| Formula | Space group | Theory | Density of electronic states g(E) within roughly 0.4 eV on either side of the Fermi level [states/eV per atom] |
|---|---|---|---|
| Zn$_3$Al$_5$ | R-3m | r²SCAN+D3(BJ) | 0.348 |